bare a-Al2O3, surface Al atom (bonded to 5 O, and to F of the adsorbate; 0.9 Å below the adsorbate-free surface's top heavy atom) beside reacted WF6 (split into F5W (on Al and O) and F (on Al)), coverage 0.90 × 10¹⁴ cm⁻²
functional: r2SCAN ΔSCF on r2SCAN+rVV10 geometries
remark: its lab check passed, but had no case like this; one small patch, and a learned potential made the glass; other products may be lower
Al 2p3/2 binding energy shift relative to the substrate peak: 0.84 eV
Al 2p3/2 XPS shift due to initial-state effects, measured from the substrate's own peak: 0.72 eV
final-state term of ΔEB(Al 2p3/2) relative to the substrate peak: 0.12 eV